GGA-PBEsol run on MgGeN2 (P3m1), (11-20) surface, 4.8 Å film finished: surface energy σ = 1.41 J m-2
SevenNet-l3i5 (machine-learned potential) run on hexagonal Ti3Se4 (#176) finished: formation energy = -1.24 eV atom⁻¹
GGA-PBE run on monoclinic Al4Ga2PAs2Sb3 (#6) finished: average bond length from Ga to its 4 closest atoms = 2.570 angstrom, average bond length from Al to its 4 closest atoms = 2.580 angstrom
r²SCAN run on monoclinic PtNiGeSi (#6), zinc substitutional on platinum (next to 2 Ge, 2 Ni, 2 Pt and 4 Si), 1 out of 8 (remark: doubtful: it includes the strain energy of another functional's geometry) finished: substitution energy = 2.20 eV
AM05 run on HfTiO4 (Pc) finished: calculated largest energy gap near the Fermi level = 3.138 eV, calculated E_LUMO − E_HOMO = 3.138 eV; vs experiment: HfTiO4 (orthorhombic, Pbcn): optical gap 3.42 eV (film, annealed, indirect allowed transition, XPS Hf:Ti 0.38:0.62, optical absorption)
r²SCAN run on hexagonal ordered NiP0.5As0.5 (11-20) (#187), slab thickness = 7.0 Å finished: work function φ = 5.18 eV
WC run on FeW7Ni2 (Amm2) finished: net spin moment = 0.20 Bohr magnetons per atom
GGA-PBE run on cubic PdAu3 (#225) (remark: doubtful: the cell and its end members may not have kept one structure) finished: enthalpy of mixing ΔH_mix with respect to pure Im-3m gold and Im-3m palladium = -76.90 meV/atom
r²SCAN run on cubic CaPd3O4 (#223) finished: DOS near EF (about ±0.4 eV) = 0.159 states/eV per atom
PET-OMat-S+D3(BJ) (machine-learned potential) run on cubic dipotassium hexachloropalladate (111) (#225), slab thickness = 11.5 Å finished: surface energy σ = 0.18 J m-2
HSE06@PBE run on alpha-NaFeO2-type SrHfN2 (11-20), slab thickness = 6.6 Å finished: calculated E_gap = 1.90 eV
WC run on orthorhombic PtSn4 (001) (#68), slab thickness = 6.5 Å finished: DOS near EF (about ±0.2 eV) = 0.517 states/eV per atom